[HSE06 hybrid DFT] a Si vacancy with added 4 H near the interface of pseudomorphic Si0.75Ge0.25 on Si(001), 3.4 Å into the Si from interface 1 (remark: one site in one model; a nearby site is lower; a lower state of another sort isn't counted; not checked against measurements): ΔE_rxn for passivation at EF = (EC + EV)/2 of Si₀.₇₅Ge₀.₂₅ (molecular H₂ reservoir, negative = exothermic) = -3.13 eV
[r2SCAN meta-GGA] In on Si's site with added H near the interface of HfO2 on Si(001), 3.0 Å into the Si from interface 1, the upper (001) face of Si against HfO2 (remark: one site in one model; its depth differs with its charge; not checked against measurements): energy of passivation with H₂ molecules as the source or sink of atoms (EF midway between the Si VBM and CBM, negative if exothermic) = -0.60 eV